RPBE//rev-vdW-DF2 predicts that RuO* dissociation to Ru* and O* on the Ru(10-11) surface has an energy barrier for the surface reaction from the adsorbed initial state of 0.25 eV.
rev-vdW-DF2 predicts that the reaction MoOCl3* → MoCl3* + O* on Si-terminated tetragonal MoSi2(112) (remark: this method missed its lab check; the saddle has no imaginary mode on a rigid slab; it probably has a faster way to split) has an energy barrier for the surface reaction from the adsorbed initial state of 0.50 eV and an ETS − E(gas-phase reactant) of -2.64 eV.
RPBE//rev-vdW-DF2 gives the reaction N2* → 2 N* on Mo(110) precovered with 5.3 CN per nm² (1.12 nm² cell) (remark: the layer rearranges into a higher form than its reference, and a lower one may exist; the reactant is unbound in this method, so this means little) an energy barrier for the surface reaction from the adsorbed initial state of 0.79 eV.
optB88-vdW//rev-vdW-DF2 predicts that the reaction Ir(acac)* → Ir* + acac* on Ir(211) (acac: acetylacetonate) (remark: the same calculation in rev-vdW-DF2 missed its lab check; the saddle is mainly another motion than the bond's breaking) has an energy barrier for the surface reaction from the adsorbed initial state of 0.56 eV.
RPBE//rev-vdW-DF2 gives the reaction Ti(N(CH3)2)4* → Ti(N(CH3)2)3* + N(CH3)2* on Si-terminated C49-TiSi2(021) (axes a < c < b) (remark: the reactant is unbound in this method, so this means little) an energy barrier for the surface reaction from the adsorbed initial state of 0.25 eV.
rev-vdW-DF2 predicts that the dissociation of adsorbed Al(CH₃)Cl into adsorbed Al(CH₃) and Cl on Rh(111) (remark: this method missed its lab check; the saddle is mainly another motion than the bond's breaking) has an energy barrier for the surface reaction from the adsorbed initial state of 0.13 eV.
r2SCAN+rVV10//rev-vdW-DF2 gives the dissociation of adsorbed Pt(CH₂CHCH) into adsorbed Pt and CH₂CHCH on the Si-terminated (011) surface of PtSi (lattice parameters b < a < c) (remark: the same calculation in rev-vdW-DF2 missed its lab check) an energy barrier for the surface reaction from the adsorbed initial state of 0.20 eV.